## monoclinic HfO2 (space group P21/c), Al on Hf's site next to S on O's site
HSE06 results
remark: a level of Al_Hf–S_O may be missing
binding energy E_b for Fermi energy at mid-gap (energy cost of separating the pair): 1.47 eV
binding energy E_b for Fermi energy at the conduction band edge (energy cost of separating the pair): 1.35 eV
binding energy E_b for neutral defects (energy cost of separating the pair): 2.38 eV

## α-quartz SiO2 (space group P3221), As on Si's site next to Ga on Si's site
r²SCAN results
binding energy E_b for As_Si^+ + Ga_Si^0 ⇌ (As_Si-Ga_Si)^+ (energy cost of separating the pair): 0.54 eV
binding energy E_b for As_Si^+ + Ga_Si^- ⇌ (As_Si-Ga_Si)^0 (energy cost of separating the pair): 1.37 eV
binding energy E_b for As_Si^- + Ga_Si^- ⇌ (As_Si-Ga_Si)^2- (energy cost of separating the pair): -0.82 eV